V2Se9 [C2/c] by r2SCAN+rVV10 => second-order elastic constant C11 50.5 GPa, second-order elastic constant C12 10.4 GPa, second-order elastic constant C13 14.6 GPa, second-order elastic constant C22 28.2 GPa, second-order elastic constant C23 9.3 GPa, second-order elastic constant C33 48.8 GPa
tantalum trisulphide [P2₁/m] by r2SCAN+rVV10 => ⟨q_Bader⟩(Ta) 2.08 e, ⟨q_Bader⟩(S) -0.69 e
La₃O₆Sn [R3̄] by r2SCAN => modulus of rigidity 38.1 GPa, E 103 GPa, ν 0.35, theoretical density 5.99 g/cc, hydrostatic bulk modulus 116 GPa, A^U 0.30
FeK₂S₄V [Fddd] by r2SCAN+rVV10 => DOS effective mass md* of the conduction band 6.3 mₑ, effective density of states at the conduction band edge at 300 K 3.9e+20 per cm³, energy difference from the first conduction band to the next with the same spin 0.00 eV, hole effective mass 12 mₑ, hole density-of-states effective mass 16 mₑ, NV (300 K) 1.6e+21 per cm³
MgPdPt₆ [P4/mmm] by r2SCAN => calculated electronic band gap Eg with SOC included 0.00 eV
LaO₂₀Zr₉ [P1] by r2SCAN shifted to the HSE06 gap => refractive index at 589 nm in a direction 38° from the a axis 2.16, RI at 589 nm (23° from the c axis) 2.22, n (λ = 589 nm, E at 43° to b) 2.45
Cl₆HfLiTl [P3̄1c] by r2SCAN+rVV10 => me* 1.50 mₑ
Fe₃N₅Sr₃ [P1̄] by HSE06 => calculated Eg^dir 2.11 eV
CuLi₅S₃ [C2/c] by r2SCAN => electric field gradient (EFG) Vzz at copper nuclei -1.61 ×10²¹ V/m², EFG asymmetry (Cu) 0.94, magnitude of e²qQ/h at the Cu site 8.54 MHz, highest Cu NQR frequency 4.86 MHz
Sr5Sn2Bi6 [Pbam] by r2SCAN+rVV10 => ⟨q_Bader⟩(Sr) 1.39 e, ⟨q_Bader⟩(Sn) 0.02 e, ⟨q_Bader⟩(Bi) -1.16 e
MnS₆Sn₃ [P2₁/m] by r2SCAN => me* 0.92 mₑ
MnSe₆Zr₃ [R3̄] by r2SCAN => modulus of rigidity 35.5 GPa, E 86.8 GPa, ν 0.22, theoretical density 5.70 g/cc, hydrostatic bulk modulus 51.1 GPa, A^U 0.37
Hf₄N₄Sc [I4/m] by r2SCAN => electric field gradient (EFG) Vzz at scandium nuclei 2.86 ×10²¹ V/m², EFG asymmetry (Sc) 0.00, magnitude of e²qQ/h at the Sc site 15.2 MHz, highest Sc NQR frequency 3.26 MHz, electric field gradient (EFG) Vzz at hafnium nuclei 4.43 ×10²¹ V/m², EFG asymmetry (Hf) 0.30
AlIrNiY₂ [Imm2] by r2SCAN => calculated E_gap 0.0 eV
Ca₂IrPtSn₄ [Amm2] by r2SCAN => plasma frequency ωp 4.04 eV, vF,rms 6.35 ×10⁵ m/s, λ × ρ0 20.5 ×10⁻¹⁶ Ω m², ωp,min 3.71 eV, ħω_p (max) 4.20 eV, ρλ product along the best axis 17.7 ×10⁻¹⁶ Ω m²
AlS₈W₄ [F4̄3m] by r2SCAN => average QTAIM atomic volume of Al 5.5 Å3, average QTAIM atomic volume of W 13.2 Å3, average QTAIM atomic volume of S 21.7 Å3